{"compound": "NbMo2Se2Te4", "space_group": "P-6m2", "method": "HSE06", "average DOS within approximately ±0.2 eV of the Fermi level [states/eV per atom]": 0.424}
{"compound": "Y3NbN4", "space_group": "Cmmm", "method": "HSE06", "average DOS within approximately ±0.2 eV of the Fermi level [states/eV per atom]": 0.184}